First-principles data

With DFT (r2SCAN), we obtain for marcasite FeS2 (Pnnm) (+2.4% uniaxial strain along [010], other dimensions held) a directional harmonic mean hole mass ⟨1/m$_h$*⟩⁻¹ of 0.888 m0, an E$_{strained}$ − E$_{unstrained}$ of 9.156 meV per atom and an axial stress under uniaxial loading (tensile positive) of 8.995 GPa. With WC, we obtain for Au$_4$Mg$_3$Nb (P4/mmm, No. 123) (under biaxial strain of +2% in the (001) plane) (remark: doubtful: the k-mesh, or the interpolation on it, may be too coarse) an electronic density of states near the Fermi level (within about 0.2 eV) of 0.421 states/eV per atom. Calculations on C$_{10}$H$_{16}$N$_2$O$_3$Se$_4$ (C2/c, No. 15) (in the unit cell of C$_{10}$H$_{16}$N$_2$O$_3$S$_4$) with SCAN+rVV10 yield a computed minimum direct energy gap of 2.659 eV. Calculations on Mg$_3$MnO$_4$ (Cmmm, No. 65) with AM05 (remark: not the ground state) yield a magnetic moment per atom of 0.6 Bohr magnetons per atom. With hybrid DFT (HSE06), we obtain for Cd$_3$KLiO$_4$ (Cm, No. 8) a crystal density of 5.384 g/cm^3, an average nearest-neighbor distance ⟨d$_{NN}$⟩ of 2.162 Å, an a of 11.89 Å, a b-axis lattice constant of 3.627 Å, a cell length c of 8.666 Å and a lattice parameter β (conventional cell) of 132.4 deg. With PET-MAD-S 1.6 (machine-learned potential), we obtain for Cl$_6$PbSr (R$\bar{3}$, No. 148) an E$_{form}$ of -1.5 eV atom⁻¹. With rev-vdW-DF2, we obtain for 1T-HfS2 (P-3m1) an E$_{form}$ of -1.7 eV atom⁻¹. With DFT (r2SCAN), we obtain for Au$_2$F$_6$Mn (C2/m, No. 12) a magnetic moment per atom of 0.3 Bohr magnetons per atom.